Computed values

We ran DFT-r2SCAN on ScTiH₃ (P4/nmm) and found that its transport spin polarization (negative if minority spins dominate) is 0.00 %, its smallest unscreened plasma frequency for any polarisation direction is 1.68 eV, its max. eigenvalue of the ωp tensor is 4.20 eV, its resistivity–mean free path product is 14.9 10⁻¹⁶ Ω m², its resistivity × electron MFP, best axis is 10.8 10⁻¹⁶ Ω m² and its resistivity × electron MFP, worst axis is 61.2 10⁻¹⁶ Ω m².
When Na2ZnSiSe4 (I-42m) is calculated with DFT-r2SCAN, the net spin moment is 0.0 Bohr magnetons per atom.
We ran DFT-r2SCAN on the Ta₈MoGa₂Sn (0001) surface (P-3m1) and found that its workfunction is 4.2 eV.
When Al₂N₃H₃ (Cmc2₁) is calculated with DFT-r2SCAN, the theoretical density is 2.33 g/cm^3, the E_compound − E_competing phases is 34 meV per atom and the cohesive energy of the solid is 4.52 eV/atom.